DFT results

AlAsInP (11-20) (space group No. 160), 4.1 Å film by DFT (PBEsol) -> IP 5.60 eV
Al<sub>2</sub>GaO<sub>6</sub>Sc (space group No. 146), neutral V<sub>O</sub> (site 2 of 2), 40-atom cell by DFT (PBEsol) -> average nearest-neighbor outward relaxation at the defect site -0.048 Å, largest displacement magnitude among host-lattice atoms 0.216 Å
α-quartz SiO2 (space group P3221), (0001) surface, 9.2 Å film by PBEsol+D3(BJ) (remark: doubtful: it includes the strain energy of another functional's geometry) -> E<sub>surf</sub> 2.41 J m⁻²; vs expt.: SiO2 (quartz, P3121): mean surface energy = 0.78 J/m² (powder)
In (111) (space group No. 229), 10.7 Å film by DFT (PBE) (remark: doubtful: it includes the strain energy of another functional's geometry) -> E<sub>surf</sub> 0.40 J m⁻²; vs expt.: In (I4/mmm): mean surface energy = 0.63 J/m² (generally measured just below melting point)
CaClH (space group No. 194), Te<sub>Cl</sub>, 1 in 8 by DFT (PBE) -> unit-cell edge length a 3.881 Å, lattice constant c 8.356 Å, average distance from the dopant site to its 12 nearest neighbors 3.130 Å, ΔV<sub>atom</sub>/V<sub>atom</sub> 4.046 %
orthorhombic MgN<sub>2</sub>Si (010), 12.9 Å film by PET-OMat-S (machine-learned potential) -> E<sub>surf</sub> 1.95 J m⁻²
MoSb<sub>2</sub>W (11-20) (space group No. 187), 3.6 Å film by AM05 -> calculated band-gap energy 0.00 eV
zinc-blende GeSn by DFT (PBE) -> atomic volume 30.1 Å³ per atom
In<sub>2</sub>Sb<sub>2</sub>Se<sub>3</sub>Te<sub>3</sub> (space group No. 8), atomically thin sheet, 1 layer by DFT (LDA) (remark: doubtful: it includes the strain energy of another functional's geometry) -> formation enthalpy -0.23 eV atom⁻¹
Hf<sub>2</sub>S<sub>6</sub>Ti (space group No. 12), atomically thin sheet, 2 layers by DFT (PBE) -> E<sub>vac</sub> − E<sub>CBM</sub> 5.61 eV
Cd2Zn8Te5SSe4 (space group Pm) by Stillinger-Weber (force field) -> transverse acoustic velocity v<sub>T</sub> in polycrystalline form 2.273 km s⁻¹, θ<sub>D</sub>^el 255.1 K
Al<sub>2</sub>InSb<sub>3</sub> (space group No. 44) by DFT (PBE) -> atomic volume 32.1 Å³ per atom
AlAsGa<sub>2</sub>P<sub>2</sub> (space group No. 156) by RPBE+D3 -> calculated maximum gap around the Fermi energy 1.235 eV, calculated highest occupied to lowest unoccupied eigenvalue gap 1.235 eV
AlCu<sub>2</sub>InO<sub>4</sub> (space group No. 164) by DFT (PBE) -> formation enthalpy -1.51 eV atom⁻¹
GeO<sub>6</sub>Si<sub>2</sub> (space group No. 5), neutral V<sub>Si</sub>, 36-atom cell, from the pure elements by PET-OMat-S (machine-learned potential) -> formation enthalpy 15.42 eV
spinel Ge<sub>3</sub>N<sub>4</sub>, vanadium at the germanium position (4-fold site), 1 in 12 by DFT (PBEsol) -> total spin moment m<sub>s</sub> of the cell 1 μB, largest atomic spin magnetic moment 0.854 μB
LaMnSi (100) (space group No. 129), 8.0 Å film by CHGNet 0.3.0 (machine-learned potential) -> E<sub>surf</sub> 0.84 J m⁻²
TaMnIrAl (space group F-43m) by SevenNet-l3i5 (machine-learned potential) -> polycrystalline longitudinal elastic wave velocity v<sub>l</sub> 4.029 km s⁻¹, transverse acoustic velocity v<sub>T</sub> in polycrystalline form 1.256 km s⁻¹, θ<sub>D</sub>^el 174.8 K
Al<sub>3</sub>GaN<sub>4</sub> (space group No. 186) by MACE-MPA-0 (machine-learned potential) -> ΔE<sub>mix</sub> vs. P63mc GaN and P63mc AlN 1.980 meV atom⁻¹
B2 AlNi (110) (space group No. 221), 10.2 Å film by EAM (force field) -> E<sub>surf</sub> 1.89 J m⁻²
BiSbTe3, sheet by DFT (PBE) -> calculated maximum gap around the Fermi energy 0.738 eV, calculated highest occupied to lowest unoccupied eigenvalue gap 0.738 eV
Sb<sub>2</sub>Se<sub>3</sub> (space group No. 62), atomically thin sheet, 1 layer by SevenNet-l3i5+D3(BJ) (machine-learned potential) -> formation enthalpy -0.14 eV atom⁻¹
NiSi, (001) film, about 8 Å thick by DFT (LDA) -> DOS near E<sub>F</sub> (about ±0.2 eV) 0.401 states/eV per atom
Tl3VS4 (space group I-43m), I substituting for S, 1 in 16 by DFT (PBEsol) -> substitution energy 0.69 eV